Calculated properties

thermal ALD of ZrSi2 on Si-terminated ZrSi2(021) (axes c < a < b) from ZrCp2Cl2, then Si3H8, doses: 10 Pa for 2 s then 100 Pa for 10 s, with 5 s purges by a mean-field microkinetic model on rev-vdW-DF2 (worse than guessing on published processes) (remark: this model missed its lab check; the model has no sink for the precursor's carbon, so any that stays limits growth; no growth of ZrSi2, with solid SiC favoured; that may be false, as this functional puts deposition too far uphill) => net Si gain per ALD cycle at a substrate temperature of 100 °C 0.00 atoms/nm², net Zr gain per ALD cycle at a substrate temperature of 100 °C 0.00 atoms/nm², net Si gain per ALD cycle at a substrate temperature of 200 °C 0.00 atoms/nm², net Zr gain per ALD cycle at a substrate temperature of 200 °C 0.00 atoms/nm², net Si gain per ALD cycle at a substrate temperature of 300 °C 0.00 atoms/nm², net Zr gain per ALD cycle at a substrate temperature of 300 °C 0.00 atoms/nm²
thermal ALD of Ti5Si3 on Si/Ti-terminated Ti5Si3(0001) from TiF4, then SiH4, then H2, doses: 10 Pa for 2 s then 100 Pa for 10 s then 100 Pa for 10 s, with 5 s purges by a mean-field microkinetic model on rev-vdW-DF2 (worse than guessing on published processes) (remark: this model missed its lab check; some by-products' volatility is assumed; whether it grows is reversed if a metal atom can join or leave the film with one halogen; no growth of Ti5Si3, with solid TiH2 favoured; that may be false, as this functional puts deposition too far uphill) => net Si gain per ALD cycle at a substrate temperature of 100 °C 0.00 atoms/nm², net Ti gain per ALD cycle at a substrate temperature of 100 °C 0.00 atoms/nm²
thermal ALD of TiSi2 on Si/Ti-terminated C54-TiSi2(131) (axes a < b < c) from Ti(CH3)2Cp2, then Si2Cl6, then H2, doses: 10 Pa for 2 s then 100 Pa for 10 s then 100 Pa for 10 s, with 5 s purges by a mean-field microkinetic model on rev-vdW-DF2 (worse than guessing on published processes) (remark: this model missed its lab check; the model has no sink for the precursor's carbon, so any that stays limits growth; no growth of TiSi2, with solid C favoured; that may be false, as this functional puts deposition too far uphill) => net Si gain per ALD cycle at a substrate temperature of 100 °C 0.00 atoms/nm², net Ti gain per ALD cycle at a substrate temperature of 100 °C 0.00 atoms/nm²